Calculated properties

Within DFT (r2SCAN), the (001) facet of tetragonal CaNiSi (P4/nmm, no. 129) (non-spin-polarized) is found to have an E_surf of 0.5 J m⁻². The (11-22) facet of hexagonal La5Sn3C (P6_3/mcm, no. 193) was studied in DFT (r2SCAN), where its E_surf equals 0.8 J m⁻². The (01-11) facet of trigonal Li4PdSn (P3m1, no. 156) was studied in DFT (r2SCAN), where its E_surf equals 0.7 J m⁻². Within DFT (r2SCAN), the (100) facet of pyrite-type PtN2 is found to have an E_surf of 2.4 J m⁻². The (331) facet of cubic ZrTaTc2 (Fm-3m, no. 225) was studied in DFT (r2SCAN), where its E_surf equals 2.9 J m⁻². Within DFT (r2SCAN), the (110) facet of zinc-blende BePo is found to have an E_surf of 0.3 J m⁻². The (331) facet of L21 Ni2TaGa (non-spin-polarized) was studied in DFT (r2SCAN), where its E_surf equals 2.1 J m⁻². The (100) surface of Zn2SiS4 (I-42m) was studied in r²SCAN+rVV10, where its E_surf equals 0.6 J m⁻². The (011) facet of orthorhombic TlAgTe (Pnma, no. 62) was studied in r²SCAN+rVV10 (remark: perhaps lowered by a distortion), where its E_surf equals 0.5 J m⁻². Within DFT (r2SCAN), the (210) facet of cubic Mg8Se7S (F-43m, no. 216) is found to have an E_surf of 0.8 J m⁻². Within DFT (r2SCAN), the (001) surface of Ti2CrRh (P4/mmm) is found to have an E_surf of 2.4 J m⁻². The (10-10) surface of EuZn5 (P6/mmm) was studied in r²SCAN+rVV10, where its E_surf equals 1.3 J m⁻². The (110) facet of tetragonal V3Cr2 (I4/mmm, no. 139) was studied in DFT (r2SCAN), where its E_surf equals 2.6 J m⁻². Within DFT (r2SCAN), the (112) facet of orthorhombic Ni5Pd2 (Ibam, no. 72) is found to have an E_surf of 1.8 J m⁻². Within DFT (r2SCAN), the (110) surface of Mg2Si5N8 (Pmn21) is found to have an E_surf of 1.9 J m⁻². The (113) facet of orthorhombic MgPtIn (Pnma, no. 62) was studied in r²SCAN+rVV10, where its E_surf equals 1.3 J m⁻². The (310) surface of Y3SnC (Pm-3m) was studied in DFT (r2SCAN), where its E_surf equals 1.3 J m⁻². Within DFT (r2SCAN), the (101) facet of tetragonal Sr2As (I4/mmm, no. 139) is found to have an E_surf of 0.4 J m⁻². Within r²SCAN+rVV10, the (221) facet of B2 HfRh is found to have an E_surf of 2.1 J m⁻². Within DFT (r2SCAN), the (011) facet of orthorhombic Sc3HfTa2N6 (Cmcm, no. 63) is found to have an E_surf of 2.4 J m⁻². Within DFT (r2SCAN), the (111) surface of Hf2ON2 (P1) is found to have an E_surf of 1.5 J m⁻². Within DFT (r2SCAN), the (0001) facet of hexagonal HfBeB (P6_3/mmc, no. 194) is found to have an E_surf of 2.9 J m⁻². The (011) surface of Ba2Ag5Zn5 (Amm2) was studied in r²SCAN+rVV10, where its E_surf equals 0.9 J m⁻². Within DFT (r2SCAN), the (11-1) facet of monoclinic SrSeO3 (P2_1/m, no. 11) is found to have an E_surf of 0.3 J m⁻². Within DFT (r2SCAN), the (001) facet of tetragonal Pt5Be3 (P4/mmm, no. 123) is found to have an E_surf of 1.9 J m⁻². Within DFT (r2SCAN), the (211) facet of cubic Ti3GaC4 (Pm-3m, no. 221) is found to have an E_surf of 1.8 J m⁻². The (112) facet of orthorhombic Ce2Ni2Zn (Immm, no. 71) was studied in DFT (r2SCAN), where its E_surf equals 1.0 J m⁻². The (01-15) facet of rhombohedral Sr5ZrTi4O15 (R-3m, no. 166) was studied in DFT (r2SCAN), where its E_surf equals 1.2 J m⁻². Within DFT (r2SCAN), the (31-1) surface of Tb2Pt9Ge3 (C2/c) is found to have an E_surf of 1.5 J m⁻². Within DFT (r2SCAN), the (001) facet of tetragonal Nb7Ga24Pb (P4/mmm, no. 123) is found to have an E_surf of 1.0 J m⁻². The (10-10) surface of wurtzite MgS (P63mc) was studied in r²SCAN+rVV10, where its E_surf equals 0.7 J m⁻². Within DFT (r2SCAN), the (11-20) facet of rhombohedral Ba8La15RhO32 (R-3m, no. 166) (remark: may be polar) is found to have an E_surf of 0.9 J m⁻².